Calculations on an interstitially incorporated O₂ molecule in amorphous-phase Ga₂O₃ (site bordering a void, geometry at charge 0: spin-triplet O₂, both O atoms without metal bonds) with DD-PBE0 (remark: a learned potential made the glass; not checked against measurements, and a related check on crystals missed; one site in one model) yield a transition level below conduction band (0/-2) of 1.56 eV, a transition level below conduction band (0/-1) of 1.56 eV and a transition level below conduction band (-1/-2) of 1.57 eV.
With ωB97M-V/C-PCM//B3LYP-D4, we obtain for the aqueous cleavage of the Si-O bond of Si(OH)3-OGe(OH)3 (a cluster model of SiGe's oxide) by F⁻ (3 further explicit waters, etchant at 1 mol/L, associative path) (remark: this method missed its lab check; the change with temperature is unreliable) a log10 of the Eyring rate per bond in s⁻¹ (80 °C, 1 mol/L of etchant) of 4.7.
With r2SCAN-D4//ωB97X-D3(BJ), we obtain for gaseous CuS (name: copper monosulfide) (remark: not checked against measurements) a vertical ionization energy of 8.58 eV, an adiabatic ionization energy of 8.62 eV, a vertical electron affinity of 2.01 eV, an adiabatic electron affinity of 2.04 eV and an anion vertical detachment energy of 2.01 eV.
With PW6B95-D3(BJ)//ωB97X-D3(BJ), we obtain for the prereaction complex for gas-phase formation of Ir(NH₂NH)(CO)₃ and HCl from IrCl(CO)₃ and N₂H₄ by protonolysis (spin-zero state) (remark: not checked against measurements) an enthalpy at 298 K relative to the separated reactants of -22.5 kJ/mol.
With r2SCAN, we obtain for Sb substituting for Ir at the (111) coherent twin boundary in Ir (space group Fm-3m) (remark: not checked against measurements) a segregation energy (on the site nearest the fault plane, negative if bound) of -0.078 eV and a segregation energy (on the lowest site near the fault, negative if bound) of -0.109 eV.
Calculations on substitutional N at an inner S site in a freestanding TiS₃ monolayer with r2SCAN+rVV10 (remark: such values missed their lab check) yield a transition level above valence band (+1/0) of -0.35 eV, a transition level below conduction band (+1/0) of 0.87 eV, a transition level relative to the vacuum level (+1/0) of -5.94 eV, a transition level above valence band (0/-1) of 0.47 eV, a transition level below conduction band (0/-1) of 0.05 eV and a transition level relative to the vacuum level (0/-1) of -5.12 eV.
Calculations on [001](110) slip in RuGa (space group Pm-3m) with LDA on r2SCAN geometries (remark: not checked against measurements) yield a unstable stacking fault energy (relaxed only along the normal) of 850 mJ/m².
Calculations on P at the Σ9 (221)[1-10] symmetric tilt grain boundary in fcc Rh (one solute atom per 0.87 nm²) with RPBE (remark: the same calculation in r2SCAN missed its lab check) yield a segregation energy from a substitutional site in bulk Rh (negative if bound) (most stable site) of -1.67 eV.
With RPBE//r2SCAN+rVV10, we obtain for the reaction HCl(g) → HCl(surface, split or whole) on anatase TiO₂(001) bearing 4.7 terminal OH groups per nm², after uptake of 0.8 HCl per nm² (1.28 nm^2 surface supercell) (remark: not checked against measurements; a rebuilt layer, which a real surface needn't reach) a mean reaction energy (from zero up to this coverage) of -0.31 eV.
With scalar-relativistic MP2, we obtain for a two-atom system of uncharged O and K in free space (state: lowest found, energy reference: free atoms) (remark: not checked against measurements) an interaction energy (0.1 Å apart) of 11204.9 eV, an interaction energy (0.125 Å apart) of 7868.8 eV, an interaction energy (0.15 Å apart) of 5807.6 eV, an interaction energy (0.2 Å apart) of 3431.7 eV, an interaction energy (0.25 Å apart) of 2160.0 eV and an interaction energy (0.3 Å apart) of 1432.6 eV.
Calculations on interstitial N in alpha-quartz SiO2 (space group P3221) (charge 0, C1 symmetry, local vibrational mode: the only one, mainly a stretch of O-N) with r2SCAN (remark: may lie within the host's longitudinal optical band) yield a share of the mode's kinetic energy (on the defect's N) of 0.53, a share of the mode's kinetic energy (on an O 1.32 Å from the defect's N) of 0.46 and an angle of the motion from the c axis (for the defect's N) of 74 degrees.
Calculations on the gas-phase reaction Al(CH3CH(CH2)CH3)2(Me-amd) → Al(CH3CH(CH2)CH2)(Me-amd) + CH3CH(CH3)CH3 (Me-amd: N,N'-dimethylacetamidinate) with transition-state theory on ωB97M-V//PBE0-D3(BJ) with Lindemann falloff (remark: this method missed its lab check on main-group rates) yield a log10 of the rate constant in s⁻¹ (300 °C, in 100 Pa of N2) of -9.9.
Calculations on Si on Al's site in alpha-Al2O3 (space group R-3c) (charge 0, spin 1/2, about C3 symmetry, nucleus: O with 1 Si at 1.73 Å and 3 Al at 1.88 to 2.10 Å, 1.73 Å from the atom with the most spin, mean of 3 alike) with HSE06 (remark: this charge is never the stable one; the sign means little, as η is near 1) yield a quadrupole coupling eQVzz/h of ¹⁷O of -3.00 MHz and a field-gradient asymmetry η of 0.91.
Calculations on a freestanding 0.71-nm-thick (110)-oriented thin film of Al (space group Fm-3m) (5-layer slab) with r2SCAN yield a density of states at the Fermi level of 0.302 states/(eV atom).
Calculations on Ru substituting for Al at the metastable form of the coincidence interface of RuAl(110) with O-terminated α-quartz SiO2(0001) (one antisite atom per 1.26 nm², 10:6 coincidence of surface cells, 0° rotation, SiO₂ strained by 1.1% and -1%) with r2SCAN (remark: this method missed its lab check; an idealized interface, with no sites tried inside the SiO2; the partner has distorted; the clean interface may be only metastable; the host has moments that may be an artifact; the interface was relaxed in a higher electronic state; the conductor would break within itself first; the fracture surfaces are metastable; the bare oxygen-rich face may have a lower form) yield a Rice-Wang change in the work of separation per antisite atom (negative if embrittling) (antisite atom on the RuAl fracture surface) of 0.20 eV and a change in the work of separation per area (antisite atom on the RuAl fracture surface) of 0.03 J/m².
With r2SCAN, we obtain for a vacancy–H defect pair (V_O–Hᵢ) in HfZrO₄ (space group Pc) (-1 charge state, polar o-phase, Hf and Zr ordered on alternate (001) planes, O site with O–Hf = 2.13–2.25 Å (×2) and O–Zr = 2.13–2.26 Å (×2)) (remark: such values missed their lab check) an initial-state O 1s binding-energy shift from the perfect crystal (one atom 4.2 Å from the defect's centre) of -0.32 eV.
With PBE0-D3(BJ)//ωB97X-D3(BJ), we obtain for the gas-phase ion-pair formation e⁻ + Ni(OH)(Me-amd) → Ni(Me-amd)⁺ + OH⁻ + e⁻ (Me-amd: N,N'-dimethylacetamidinato) (remark: not checked against measurements) a thermochemical threshold energy at 0 K of 8.53 eV.
With PBEsol on r2SCAN geometries, we obtain for Ge substituting for Si at the (110) antiphase boundary in SiC (space group F-43m) (with an in-plane translation away from the ideal structure, q = 0) (remark: not checked against measurements; the reference site may not be converged) a segregation energy (on the site nearest the fault plane, negative if bound) of -0.328 eV.
Calculations on an inhibitor layer of (diethylamino)trimethylsilane (bound by SiMe3(NEt2) → SiC7H18N* + ½ H2) on clean Cu(111) surface (simulation cell cross-section 1.48 nm²) with RPBE//r2SCAN+rVV10 (remark: r2SCAN+rVV10 missed its lab check on layers' densities and losses; the full layer is unfavourable at 200 °C and 100 Pa; this layer may not form) yield a reaction energy per added molecule (from 0.7 to 1.3 per nm²) of 2.07 eV and a reaction energy per added molecule (from 1.3 to 2 per nm²) of 2.28 eV.
Calculations on a Ga atom (bonded to 4 O; 3.39 Å from the defect) at an O vacancy holding one H (charge -1; as H on metal; the missing O was bonded to 3 Ga; nearest metals Ga at 1.4 Å, Ga at 1.6 Å, Ga at 2.2 Å, Ga at 3.4 Å and Zn at 3.4 Å) in amorphous oxide of Ga and Zn in the atomic ratio 2:1 with HSE06 on r2SCAN geometries (remark: such values missed their lab check; a learned potential made the glass; metals trap two of the electrons, and in HSE06 such forms are almost never as stable as charge +1) yield a quadrupole coupling C_Q of ⁷¹Ga of 20.1 MHz.
With rev-vdW-DF2, we obtain for acac adsorbed on Si-terminated CoSi2(111) precovered with 4.0 Si per nm² (1.49 nm² cell, acac: acetylacetonate) (remark: the surface itself rearranges) a shortest bond from adsorbate O to surface Si of 1.78 Å, a longest C-C bond length within the adsorbate of 1.49 Å and a longest C-O bond length within the adsorbate of 1.32 Å.
Calculations on Ta incorporated on the Si sublattice in CoSi (space group P2₁3) with r2SCAN (remark: not checked against measurements) yield a formation energy relative to that of Ta's most stable site (extreme Co-rich limit, where a native defect costs no energy) of 0.00 eV, a formation energy relative to that of Ta's most stable site (extreme Si-rich limit, where a native defect costs no energy) of 0.16 eV and a formation energy relative to that of Ta's most stable site (chemical potentials midway between their two extremes) of 0.00 eV.
With r2SCAN+rVV10, we obtain for nickel adatom on free-standing single-layer 1T-PtSe₂ (remark: such values missed their lab check) a transition level above valence band (+2/+1) of -0.61 eV, a transition level below conduction band (+2/+1) of 2.18 eV, a transition level relative to the vacuum level (+2/+1) of -6.56 eV, a transition level above valence band (+1/0) of 0.52 eV, a transition level below conduction band (+1/0) of 1.05 eV and a transition level relative to the vacuum level (+1/0) of -5.43 eV.
Calculations on an O atom (bonded to 1 In, 1 Ga and 2 Zn; 3.76 Å from the defect) at an O vacancy holding one H (charge +1; as H on metal; the missing O was bonded to 1 Ga and 2 Zn; nearest metals Ga at 1.7 Å, Zn at 2.0 Å, Ga at 3.0 Å, Zn at 3.1 Å and Ga at 3.7 Å) in low-density non-crystalline InGaZnO₄ (mass density 5.53 g/cm³) with r2SCAN (remark: not checked against measurements; a learned potential made the glass; without the cell's charged background, about 0.2 eV higher per unit of positive charge; with the core hole its sign may differ) yield an initial-state O 1s binding-energy shift (relative to its element's mean in the defect-free film) of 0.22 eV and an initial-state O 1s binding-energy shift (relative to the same atom without the defect) of 0.21 eV.